DFT results

Compound & Space group & Case & Functional & Remark & Result \\
\hline
Co2Si & P63/mmc & - & revTPSS & - & near-Fermi-level density of states (DOS, window half-width ≈ 0.2 eV) 0.798 states/eV per atom \\
BaTl$_4$Sb$_2$ & C2/m, monoclinic & - & DFT (PBEsol) & - & near-Fermi-level density of states (DOS, window half-width ≈ 0.2 eV) 0.410 states/eV per atom \\
AmO2 & Fm-3m & +0.75% biaxial strain in the (001) plane & PBEsol+SOC & doubtful & near-Fermi-level density of states (DOS, window half-width ≈ 0.2 eV) 1.072 states/eV per atom \\
Cr$_3$Ge & Fm$\bar{3}$m, cubic & - & hybrid DFT (HSE06) & - & near-Fermi-level density of states (DOS, window half-width ≈ 0.2 eV) 0.418 states/eV per atom; spin polarisation of the electronic states near the Fermi level -98.50 %; maximum local spin moment 3.171 Bohr magnetons \\